disordered RuO2 layer on Ru(0001), with 3.8 OH per nm² (a model of ruthenium's native oxide), carrying the product of WF6 → WF5* + F* (with further changes of bonds), reaction WF5* + H2 → WHF4* + HF, 1.57 nm² cell / r2SCAN+rVV10 (remark: one patch of a glass that a learned potential made; the precursor's own reaction is doubtful) / length of the W-H bond created by the reaction, measured in the product: 1.69 Å